SnAt<sub>2</sub> (C2/m, #12) was studied in DFT-r2SCAN, where its electron band mass equals 0.21 m_e.
Within TM, Ga<sub>2</sub>BP<sub>3</sub> (P3m1, #156) is found to have an electron band mass of 0.38 m_e.